Al3AsSb2 (P3m1), +3% biaxial strain in the (11-20) plane, other dimensions held; PBEsol (remark: doubtful: it includes the strain energy of another functional's geometry); energy relative to the unstrained cell: 38.20 meV/atom
C15 MgZn2, -3% equibiaxial strain in (001); PET-OMAD-S (machine-learned potential); energy relative to the unstrained cell: 9.739 meV/atom; mean in-plane stress, positive in tension: -3.405 GPa
WMoTe4, 2D slab, +2.4% in-plane biaxial strain; PBE; energy relative to the unstrained cell: 12.05 meV/atom; mean in-plane stress, positive in tension: 2.249 N/m
cubic barium tin oxide, -1.5% equibiaxial strain in (111); PET-MAD-S 1.6 (machine-learned potential); energy relative to the unstrained cell: 6.663 meV/atom; mean in-plane stress, positive in tension: -5.133 GPa
Ge15Si (Pm), -1.5% uniaxial strain along [010]; MACE-MPA-0 (machine-learned potential); energy relative to the unstrained cell: 1.921 meV/atom; uniaxial stress, positive in tension: -1.790 GPa
Cs3AgO (P63/mmc), -3% biaxial strain in the (10-10) plane, other dimensions held; PBEsol; energy relative to the unstrained cell: 5.983 meV/atom; mean in-plane stress, positive in tension: -0.815 GPa
TiFeO3 (R3c), +0.75% biaxial strain in the (0001) plane; PET-OMat-S (machine-learned potential); energy relative to the unstrained cell: 1.048 meV/atom; mean in-plane stress, positive in tension: 2.134 GPa
Cd4SSe2Te (#156), +1% equibiaxial strain in (0001); PET-OMat-S (machine-learned potential); energy relative to the unstrained cell: 1.459 meV/atom; mean in-plane stress, positive in tension: 0.722 GPa
EuCdZnP2 (#156), (11-20) plane strained biaxially by +3%, remaining dimensions unchanged; MACE-MPA-0 (machine-learned potential); energy relative to the unstrained cell: 15.76 meV/atom; mean in-plane stress, positive in tension: 3.581 GPa
HfTi6N7 (C2/m), -2.4% uniaxial strain along [001]; GFN1-xTB (tight binding); energy relative to the unstrained cell: 4.490 meV/atom; uniaxial stress, positive in tension: -6.755 GPa
Zr2GeSiO8 (I-4), +3% biaxial strain in the (110) plane, other dimensions held; PBEsol; energy relative to the unstrained cell: 27.14 meV/atom; mean in-plane stress, positive in tension: 13.23 GPa
Si5C4Ge (Cm), -0.5% uniaxial strain along [100]; PET-OMAD-S (machine-learned potential); energy relative to the unstrained cell: 0.313 meV/atom; uniaxial stress, positive in tension: -1.761 GPa
zinc blende boron phosphide, -1.2% equibiaxial strain in (110); MACE-MPA-0 (machine-learned potential); energy relative to the unstrained cell: 3.752 meV/atom; mean in-plane stress, positive in tension: -4.382 GPa
AlIn5As6 (#8), -2% strain applied along the [010] axis; PET-OMAD-S (machine-learned potential); energy relative to the unstrained cell: 2.536 meV/atom; uniaxial stress, positive in tension: -1.475 GPa
CoCu3 (#166), -4.5% equibiaxial strain in (11-20); MACE-MPA-0 (machine-learned potential); energy relative to the unstrained cell: 40.52 meV/atom; mean in-plane stress, positive in tension: -12.83 GPa
SrPbF4 (#166), +2% equibiaxial strain in (0001); MACE-MPA-0 (machine-learned potential); energy relative to the unstrained cell: 4.107 meV/atom; mean in-plane stress, positive in tension: 1.834 GPa
MoSSe (#164), +1.5% strain applied along the [0001] axis; PET-OMAD-S+D3(BJ) (machine-learned potential); energy relative to the unstrained cell: 0.988 meV/atom; uniaxial stress, positive in tension: 1.159 GPa
tetragonal perovskite strontium hafnate, -2.4% equibiaxial strain in (001); PET-MAD-S 1.6+D3(BJ) (machine-learned potential); energy relative to the unstrained cell: 15.86 meV/atom; mean in-plane stress, positive in tension: -8.054 GPa
La4PbSb2 (#122), (001) plane strained biaxially by +2.4%, remaining dimensions unchanged; PBE; energy relative to the unstrained cell: 13.44 meV/atom; mean in-plane stress, positive in tension: 2.481 GPa
PtNiSi (#216), -1.5% equibiaxial strain in (110); PBEsol (remark: doubtful); energy relative to the unstrained cell: 5.148 meV/atom
CoNiCu (#44), -1.5% equibiaxial strain in (100); EAM (force field); energy relative to the unstrained cell: 5.071 meV/atom; mean in-plane stress, positive in tension: -4.898 GPa
In2GaAlO6 (#146), (11-20) plane strained biaxially by +1.5%, remaining dimensions unchanged; PBEsol; energy relative to the unstrained cell: 5.809 meV/atom; mean in-plane stress, positive in tension: 5.961 GPa
MgCdSn2O6 (R3), +1.8% shear strain between [11-20] and [0001]; MACE-MPA-0 (machine-learned potential); energy relative to the unstrained cell: 0.535 meV/atom; shear stress: 0.758 GPa
cubic cesium lead tribromide (#221), -1.5% equibiaxial strain in (111); PET-OMat-S (machine-learned potential); energy relative to the unstrained cell: 1.193 meV/atom; mean in-plane stress, positive in tension: -0.287 GPa
Ni2In3 (#164), (0001) plane strained biaxially by +2%, remaining dimensions unchanged; LDA (remark: doubtful); energy relative to the unstrained cell: 11.59 meV/atom
chalcopyrite AIS, -3% equibiaxial strain in (110); SevenNet-l3i5 (machine-learned potential); energy relative to the unstrained cell: 11.31 meV/atom; mean in-plane stress, positive in tension: -2.349 GPa
PZO (#38), +0.75% strain applied along the [010] axis; PET-OMat-S (machine-learned potential); energy relative to the unstrained cell: 0.476 meV/atom; uniaxial stress, positive in tension: 1.311 GPa
HfTiRu2O8 (#10), +2.4% strain along the [100] axis, no transverse cell relaxation; PET-OMAD-S (machine-learned potential); energy relative to the unstrained cell: 4.992 meV/atom; uniaxial stress, positive in tension: 6.143 GPa
SnPtCo2O4 (#12), -0.8% equibiaxial strain in (001); PBEsol (remark: doubtful); energy relative to the unstrained cell: 1.765 meV/atom
CrB-type zirconium monosilicide, (010) plane strained biaxially by -2.25%, remaining dimensions unchanged; MACE-MPA-0 (machine-learned potential); energy relative to the unstrained cell: 24.76 meV/atom; mean in-plane stress, positive in tension: -10.80 GPa
WMoS4, 2D slab, +0.75% in-plane biaxial strain; PBEsol; energy relative to the unstrained cell: 1.561 meV/atom; mean in-plane stress, positive in tension: 1.306 N/m
RuCo3Si4 (#146), sheared by +3% between the [0001] and [1-100] axes; PET-OMat-S (machine-learned potential); energy relative to the unstrained cell: 3.380 meV/atom; shear stress: 3.169 GPa